Simulation summary

According to HSE06 hybrid DFT, NaLuTe<sub>2</sub> (space group R-3m, rhombohedral) has a computed min. direct gap of 3.22 eV and a computed E<sub>gap</sub> with SO coupling of 1.54 eV.
At the HSE06 hybrid DFT level, ScMoO3 (space group P-1) shows a volume per atom of 11.6 Å³ per atom.